DFT results

(2×2)-O_hcp/Ru(0001) at θ_O = 0.25, Cl atom (bonded to 3 Ru of the surface) of the adsorbed product of the step MoO2Cl2 → MoO2Cl* + Cl*, areal coverage of 0.99 per square nanometer; r2SCAN+rVV10 (remark: the product may have lower forms); smallest r(Cl–Ru) to a substrate atom 2.47 Å; longest adsorbate–surface Cl–Ru bond 2.48 Å; vertical position with respect to the top non-H surface atom prior to adsorption 0.8 Å